Simulation summary

optPBE-vdW predicts that a rubidium-for-barium substitution in Ba-Ag-In compound BaAg3In4 [P4/mmm, tetragonal] (1/4 substitution) has a D(E) averaged from about 0.4 eV below to about 0.4 eV above EF of 0.451 states/eV per atom. OFR2 predicts that neutral antisite tellurium on the lead sublattice (site 2 of 3) in MgPb3Se2Te2 [R3m, rhombohedral] (32-atom host supercell, chemical potentials taken from the elemental phases) (remark: doubtful: it includes the strain energy of another functional's geometry) has a defect formation enthalpy ΔHf of 2.02 eV. HSE06 hybrid DFT predicts that Cl substituting for S (site 4 of 4) in Cd3S2Te [Cm] (1 in 12) has a calculated maximum bandgap in the neighbourhood of the Fermi energy of 1.351 eV and a calculated energy gap between occupied and unoccupied states of 0.000 eV. optB88-vdW gives hafnium niobium nitride (Hf3NbN4) [C2/c, monoclinic] a calculated E_gap of 0.00 eV. HSE06 hybrid DFT predicts that the Hf-Zr-Mo compound HfZrMo [I4mm, tetragonal] has a calculated E_gap of 0.00 eV. r2SCAN meta-GGA gives a silicon-for-aluminum substitution (2-fold site) in Ru-Al compound RuAl5 [I4/mcm, tetragonal] (doped with 10% silicon) a D(E) averaged from about 0.4 eV below to about 0.4 eV above EF of 0.358 states/eV per atom. r2SCAN meta-GGA gives Mg substituting for Ta in rock-salt TaC [Fm-3m] (1 in 16) (remark: doubtful) a D(E) averaged from about 0.4 eV below to about 0.4 eV above EF of 0.316 states/eV per atom. optB86b-vdW gives a germanium-for-selenium substitution in β-gallium monoselenide (1/16 substitution) (remark: doubtful: it includes the strain energy of another functional's geometry) a substitutional energy of 2.49 eV. MS-B86bl gives the (100) surface of barium iridium rhodium boride (BaIrRhB2) [I-4m2, tetragonal] (7.8 Å slab) a work function of 3.51 eV. PET-OMAD-S+D3(BJ) (machine-learned potential) predicts that cesium calcium zinc selenide (Cs2CaZn2Se4) [C2/m, monoclinic] has a Hill-averaged shear modulus GH of 18.12 GPa, a polycrystalline Young's modulus (Hill) of 45.97 GPa, a frequency of the highest optical mode at Γ in the computed cell of 251.4 cm⁻¹, a VRH Poisson's ratio of 0.269, a longitudinal wave velocity of the polycrystalline aggregate of 3.329 km s⁻¹ and a polycrystalline shear wave velocity of 1.873 km s⁻¹. DFT (PBEsol) gives hafnium tantalum silicide (HfTaSi) [I4/mmm, tetragonal] a D(E) averaged from about 0.2 eV below to about 0.2 eV above EF of 0.432 states/eV per atom, a Hill-averaged shear modulus GH of 66.78 GPa, a polycrystalline Young's modulus (Hill) of 177.6 GPa, a stiffness matrix element C11 of 215.4 GPa, a stiffness matrix element C12 of 195.0 GPa and a stiffness matrix element C13 of 95.70 GPa. r2SCAN meta-GGA predicts that the (110) surface of Ta-W-Mo compound TaW2Mo [Fm-3m, cubic] (9.0 Å slab) has an average distance from each atom to its closest neighbor of 2.693 angstrom, an extent of the slab's atomic coordinates along the surface normal of 6.797 angstrom and a shortest interatomic distance of 2.673 angstrom.